Computed values

HSE gives the Y-Cr-Pt compound YCrPt$_{6}$ (space group P4/mmm) (remark: doubtful: the cells may be in different spin or electronic states, so their differences needn't come from the stated change) a density of states N(E) averaged over approximately E$_{F}$ ± 0.4 eV of 0.624 states/eV per atom and a near-E$_{F}$ spin polarization of 39.97 %.
r²SCAN predicts that magnesium incorporated on the tungsten sublattice in D019 WCo$_{3}$ (space group P6$_{3}$/mmc) (on 1 of 6 sublattice sites) has a density of states N(E) averaged over approximately E$_{F}$ ± 0.4 eV of 0.782 states/eV per atom, a near-E$_{F}$ spin polarization of -36.09 %, a total spin moment m$_{s}$ of the cell of 9.523 μB and a maximum spin magnetic moment on a single atom of 0.773 μB.
MGGAC gives yttrium incorporated on the calcium sublattice in Ca-Pt-In-Al compound Ca$_{2}$Pt$_{3}$InAl$_{4}$ (space group P$\bar{4}$m2) (x_Y = 25%) a density of states N(E) averaged over approximately E$_{F}$ ± 0.4 eV of 0.465 states/eV per atom.
r2SCAN+D4 gives tellurium incorporated on the phosphorus sublattice in BaAlP$_{2}$O$_{8}$ (space group P$\bar{3}$m1) (x_Te = 16.7%) a density of states N(E) averaged over approximately E$_{F}$ ± 0.4 eV of 0.494 states/eV per atom.
r2SCAN+rVV10 gives nickel incorporated on the rhodium sublattice in niobium rhodium arsenide NbRhAs$_{2}$ (space group Pnma) (on 1 of 8 sublattice sites) a density of states N(E) averaged over approximately E$_{F}$ ± 0.4 eV of 0.424 states/eV per atom.
r2SCAN+SOC predicts that Zn substituting for Sn in Pd6AlSn2 (space group P-62m) (8.33% Zn) has a density of states N(E) averaged over approximately E$_{F}$ ± 0.4 eV of 0.336 states/eV per atom.
optPBE-vdW gives the In-Au-Ni-Sn compound InAuNiSn (space group P3m1) a density of states N(E) averaged over approximately E$_{F}$ ± 0.4 eV of 0.463 states/eV per atom.
GGA-PBEsol predicts that Be substituting for Al (site 1 of 2) in D022 TaAl3 (space group I4/mmm) (3.7% Be) has a density of states N(E) averaged over approximately E$_{F}$ ± 0.4 eV of 0.205 states/eV per atom.